Computed values

In experiments on MgSe (zinc blende, F-43m), the band gap is 4.05 eV (300 K). r²SCAN gives rock-salt MgSe [Fm$\bar{3}$m] a calculated band gap of 2.46 eV.

r²SCAN predicts that Ag$_{23}$CdTcSb$_{7}$O$_{32}$ [C2] has a density of 7.61 g/cm³, an energy above competing phases of 50 meV/atom and a cohesive energy of 3.64 eV/atom.

GGA-PBEsol gives the (001) surface of Sr2NiBi [Pnma] a surface energy of 0.61 J/m².

r²SCAN+rVV10 predicts that InGeAsO$_{6}$ [P4$_{2}$nm] has a mean electron effective mass of 0.23 electron masses.